amorphous 3:1:2 indium-gallium-zinc oxide, Ga atom (neighbours O at 1.81, 1.85, 1.89 and 1.90 Å; nearest metal In at 3.29 Å), pristine structure from quench run 5 / r²SCAN (remark: not checked against measurements; a learned potential made the glass) / initial-state Ga 1s binding-energy shift (relative to its element's mean in the defect-free film): -0.01 eV
amorphous 1:4:1 indium-gallium-zinc oxide, Ga atom (bonded to 4 O at 1.82 to 1.88 Å), pristine structure from quench run 2 / LAK on r²SCAN geometries (remark: such values missed their lab check; a learned potential made the glass) / quadrupole coupling C_Q of ⁷¹Ga: 14.4 MHz
reaction Al(CH3CH(CH2)CH3)(EtCp)* → Al(CH3CH(CH2)CH3)* + (EtCp)* on Al/Co-terminated CoAl(110) / r²SCAN+rVV10//rev-vdW-DF2 (remark: this method puts whole depositions too far uphill; the program warned about an electronic state; the slab's lower magnetic state isn't used) / reaction energy (each species adsorbed separately): 0.15 eV
wurtzite CoO(0001) with 5.7 bridging OH per nm² (a model of cobalt's native oxide), reaction Hf(NEtMe)4 → Hf(NEtMe)3* + NEtMe* (with further changes of bonds; Hf(NEtMe)4 = tetrakis(ethylmethylamido)hafnium), 1.40 nm² cell / r²SCAN+rVV10 (remark: not checked against measurements; other bonds change too) / reaction energy (from the separated reactants to the adsorbed products, with the surface annealed): -2.71 eV
the reaction Al(CH3)2ClF* → Al(CH3)2F* + Cl* on Al-terminated γ-TiAl(110) / rev-vdW-DF2 (remark: this method puts whole depositions too far uphill) / reaction energy (each species adsorbed separately): 0.19 eV
bulk MgF2 [P42/mnm], etch reaction MgF2(s) + PMe3(g) → MgF2(PMe3)(g) / RPBE//r²SCAN+rVV10 (remark: only r2SCAN+rVV10 has a lab check's verdict) / overall reaction energy per atom removed: 2.20 eV
hydroxylated MgO(111), with 13.1 bridging OH per nm², band of the bend of OH bonded to three Mg (6 modes per cell) at the reacting site after the step O-H* + MoO2Cl2 → O-MoO2Cl* + HCl, cell area 0.9 nm² / rev-vdW-DF2 (remark: not checked against measurements; the product may have lower forms; less sure, as it couples to atoms that were held) / infrared intensity (per cell, field normal to the surface): 5.2 km/mol
Cl on O's site in amorphous In-Ga-Zn oxide (In:Ga:Zn = 4:2:3), at an O site originally bonded to In at 2.07 Å, In at 2.10 Å, In at 2.17 Å / HISS (remark: a learned potential made the glass; not checked against measurements; one site in one model) / reaction energy of filling the O vacancy (negative if favourable) (from ½Cl2, charge 0 when empty and +1 when filled, Fermi level at the conduction band minimum): -1.68 eV / reaction energy of filling the O vacancy (negative if favourable) (from ½Cl2, charge +2 when empty and +1 when filled, Fermi level at the conduction band minimum): -2.08 eV
TiN (100), bare, reaction HfCl4 → HfCl3* + Cl* at a full inhibitor layer of aniline (bound by aniline → C6H6N* + ½ H2; 4.5 per nm²), 1.78 nm² supercell / optB88-vdW//r²SCAN+rVV10 (remark: not checked against measurements; other bonds change too; the inhibitors move aside, over an unknown barrier) / reaction energy (from the separated reactants to the adsorbed products): -1.01 eV
Cu [Fm-3m, no. 225], adsorbed atomic S on the (111) surface, hcp-hollow adsorption of S midway between close-packed steps (type B, triangular microfacet), 3-fold coordinated by terrace Cu, S–S spacing 7.6 Å in the step direction, unreconstructed vicinal (332) with 11.7 Å terraces / r²SCAN+rVV10 on rescaled PBEsol geometries (remark: not checked against measurements) / energy relative to its best terrace site: 0.03 eV
gas-phase ion-pair formation e⁻ + GeMe(CF3) → GeMe⁺ + CF3⁻ + e⁻ / PBE0-D3(BJ)//ωB97X-D3(BJ) (remark: not checked against measurements) / thermochemical threshold energy at 0 K: 8.17 eV
gaseous CHI2, name: diiodomethyl radical / binary-encounter-Bethe (BEB) theory on Hartree-Fock orbitals with an ωB97M-V threshold (remark: not checked against measurements) / peak total electron-impact ionization cross section: 12.6 Å² / electron energy at the peak of the ionization cross section: 57 eV